Simulation summary

## PbGaO4B [Pnma]
r²SCAN results
r2SCAN gap without the coupling: 3.72 eV

## RhCa2NaO4 [Cmmm]
r²SCAN results
r2SCAN gap without the coupling: 1.31 eV

## C12H8ClNO5S [P-1]
r²SCAN results
r2SCAN gap without the coupling: 2.39 eV

## La5O4F7 [C2]
r²SCAN results
r2SCAN gap without the coupling: 5.10 eV